* interstitial-type O defect near the boundary of non-crystalline HfO₂ on non-crystalline InGa₃Zn₂O₈, 2.5 Å from interface 1 inside amorphous HfO₂, coordinated by 2 Hf + 1 O in the +2 charge state and by 3 Hf + 1 Zn in the -2 state: HISS (remark: one site in one model; includes a wider rearrangement of the stack; the defect moves or rebonds away from this site; the same calculation in HSE06 missed its lab check) effective Hubbard correlation energy U of the defect at charge -1 -1.00 eV
* silicon vacancy close to the Si(001)/Si₄O₅N₂ interface, 5.1 Å into Si from interface 1, 4-fold Si-coordinated site: HISS (remark: one site in one model; a nearby site is lower; a lower state of another sort isn't counted; the same calculation in HSE06 missed its lab check) effective Hubbard correlation energy U of the defect at charge -1 0.20 eV
* Al₂O₃/In₀.₅Ga₀.₅As(110) interface with a nearby oxygen vacancy, 2.5 Å into the amorphous Al2O3 from interface 2, the lower (110) face of In0.5Ga0.5As against Al2O3, at a site bonded to 3 Al: HSE06 hybrid DFT (remark: one site in one model; includes a wider rearrangement of the stack; not converged with the cell's size; a lower structure may be missing; this method missed its lab check) effective Hubbard correlation energy U of the defect at charge +1 -1.55 eV
* N on O's site in amorphous In-Ga-Zn oxide (In:Ga:Zn = 1:4:1), at an O site originally bonded to Ga at 1.85 Å, Ga at 1.91 Å, Ga at 2.01 Å: r2SCAN meta-GGA (remark: a learned potential made the glass; not checked against measurements, and a related check on crystals missed; a single hole may be bound too weakly; one site in one model; includes a lasting rearrangement of the glass) correlation energy U including structural relaxation -0.35 eV
* N-on-O substitutional defect near the amorphous Al₂O₃/amorphous InGaZnO₄ heterointerface, 3-coordinated site (all Al) in amorphous Al₂O₃, 5.2 Å away from interface 2: HISS (remark: one site in one model; includes a wider rearrangement of the stack; not converged with the cell's size; an unsure charge correction; the same calculation in HSE06 missed its lab check) effective Hubbard correlation energy U of the defect at charge +2 0.56 eV
* Si vacancy near the interface of a HfO₂/SiO₂ stack on Si(110), 6.5 Å into the Si from interface 4, the lower (110) face of Si against SiO2, at a site bonded to 4 Si: r2SCAN meta-GGA (remark: one site in one model; a nearby site is lower; a lower state of another sort isn't counted; the same calculation in HSE06 missed its lab check) effective Hubbard correlation energy U of the defect at charge +1 0.24 eV, effective Hubbard correlation energy U of the defect at charge 0 0.51 eV, effective Hubbard correlation energy U of the defect at charge -1 0.24 eV
* interstitial H near the interface of GeO2 on Ge(110), 0.9 Å into the amorphous GeO2 from interface 2, bonded to 1 O at charge +1, bonded to 1 O at charge -1: HISS (remark: one site in one model; includes a wider rearrangement of the stack; the H stays a proton, with its electrons on the stack's own atoms; the same calculation in HSE06 missed its lab check) effective Hubbard correlation energy U of the defect at charge 0 -0.36 eV
* Si vacancy near the SiO₂/4H-SiC(112̄0) interface, in 4H-SiC, d = 5.3 Å from interface 1, site CN = 4 (C): TASK (remark: one site in one model; the same calculation in HSE06 missed its lab check) effective Hubbard correlation energy U of the defect at charge -2 0.48 eV, effective Hubbard correlation energy U of the defect at charge -3 0.55 eV